Computed values

| formula | system | functional | remark | result |
|---|---|---|---|---|
| methylated amorphous SiO₂ with 2.8 Si-CH₃/nm² and 1.4 OH/nm² (model of SiOCH) | reaction OH* + PhCOOH → C7H5O2* + H2O (PhCOOH = benzoic acid), A = 1.45 nm², P = 10 Pa | transition-state theory on HSE06-D3(BJ)//r2SCAN+rVV10 | not checked against measurements; one patch of a glass that a learned potential made; the slab may have a lower form | Arrhenius activation energy of desorption of the gaseous product (250 °C) 0.36 eV; log10 of the rate constant of desorption of the gaseous product in s⁻¹ (250 °C) 11.1 |
| a-Al₂O₃ (7.2 OH/nm²) | reaction O-H* + MoOCl4 → O-MoOCl3* + HCl at a full inhibitor layer of acetylacetone (enol) (bound by Hacac + OH* → C5H7O2* + H2O; 3.6 per nm²), less one molecule per cell,, A = 1.11 nm², P = 10 Pa | transition-state theory on HSE06-D3(BJ)//r2SCAN+rVV10 | not checked against measurements; one patch of a glass that a learned potential made; the slab has a lower form; with estimated vibrations | Arrhenius activation energy of desorption of the gaseous product (400 °C) 0.15 eV; log10 of the rate constant of desorption of the gaseous product in s⁻¹ (400 °C) 13.1 |